Calculations on O1-NiO₂ in P3̄m1, #164 (wavelength: 589) with HSE06 with independent particles, at 589 nm yield a refractive index at 589 nm, if that lies below the direct gap, on HSE06's bands of 3.14 and a birefringence at 589 nm, if that lies below the direct gap, on HSE06's bands of 0.673.